Simulation summary

- Pb₂ZnF₆ (space group I4/mmm): r2SCAN meta-GGA onset of strong absorption (10 per μm) 5.457 eV, reflectance at 589 nm 8.862 %, refractive index at 589 nm 1.848, extinction coefficient at 589 nm 0.000, refractive index at 193 nm 2.323, extinction coefficient at 193 nm 1.018
- Rb₂TeO₂F₄ (space group I4/m), uniaxial strain ∥ [100]: -2.25%: GW (G0W0 from r2SCAN) onset of strong absorption (10 per μm) 8.416 eV, reflectance at 589 nm 3.177 %, refractive index at 589 nm 1.434, extinction coefficient at 589 nm 0.000, refractive index at 193 nm 1.514, extinction coefficient at 193 nm 0.000
- NaBaP (space group F4̄3m): WC onset of strong absorption (10 per μm) 1.876 eV, reflectance at 589 nm 30.67 %, refractive index at 589 nm 3.350, extinction coefficient at 589 nm 0.638, refractive index at 193 nm 0.977, extinction coefficient at 193 nm 1.403
- LaBi₂O₄Cl (space group P4/mmm): TASK onset of strong absorption (10 per μm) 4.588 eV, reflectance at 589 nm 13.48 %, refractive index at 589 nm 2.161, extinction coefficient at 589 nm 0.000, refractive index at 193 nm 2.652, extinction coefficient at 193 nm 0.940
- MgZnGa₂Al₂O₈ (space group Imm2), (001) in-plane biaxial strain of -0.5%: evGW0@r2SCAN onset of strong absorption (10 per μm) 7.113 eV, reflectance at 589 nm 6.795 %, refractive index at 589 nm 1.705, extinction coefficient at 589 nm 0.000, refractive index at 193 nm 1.955, extinction coefficient at 193 nm 0.011
- Sc₄In₃N₇ (space group I4/mmm): SOGGA11-X onset of strong absorption (10 per μm) 4.530 eV, reflectance at 589 nm 18.80 %, refractive index at 589 nm 2.531, extinction coefficient at 589 nm 0.000, refractive index at 193 nm 3.378, extinction coefficient at 193 nm 1.363
- hexagonal SrNiO₃ (space group P6₃/mmc), under 3 GPa: GW (G0W0 from HSE06) (remark: doubtful: the differences between the cells may be largely numerical noise or rounding) onset of strong absorption (10 per μm) 4.403 eV
- CsICl6 (space group R-3), -4.5% biaxial strain in the (0001) plane: WC onset of strong absorption (10 per μm) 2.627 eV, reflectance at 589 nm 20.33 %, refractive index at 589 nm 2.642, extinction coefficient at 589 nm 0.000, refractive index at 193 nm 1.297, extinction coefficient at 193 nm 0.004
- ZrS₂ (space group P6₃/mmc): MS-PBEl onset of strong absorption (10 per μm) 1.454 eV, reflectance at 589 nm 29.43 %, refractive index at 589 nm 3.032, extinction coefficient at 589 nm 0.963, refractive index at 193 nm 2.117, extinction coefficient at 193 nm 1.919 [experimental value: ZrS2 (P-3m1): refractive index 1.74 (along c)]
- SrTa₂O₆ (space group P4/mmm), +2% equibiaxial strain in (001), other strain components zero: HSE06 hybrid DFT onset of strong absorption (10 per μm) 4.661 eV, reflectance at 589 nm 12.33 %, refractive index at 589 nm 2.083, extinction coefficient at 589 nm 0.000, refractive index at 193 nm 2.179, extinction coefficient at 193 nm 1.054
- HgTe (space group P3221), -2.4% uniaxial strain along [0001]: DFT (PBEsol) onset of strong absorption (10 per μm) 1.452 eV, reflectance at 589 nm 56.76 %, refractive index at 589 nm 4.332, extinction coefficient at 589 nm 3.412, refractive index at 193 nm 1.173, extinction coefficient at 193 nm 1.777 [experimental value: unstrained HgTe (F-43m): refractive index 3.7]
- B₃N₂P (space group Fmm2), under 3 GPa: BEEF-vdW onset of strong absorption (10 per μm) 2.280 eV, reflectance at 589 nm 31.94 %, refractive index at 589 nm 3.598, extinction coefficient at 589 nm 0.062, refractive index at 193 nm 1.759, extinction coefficient at 193 nm 0.805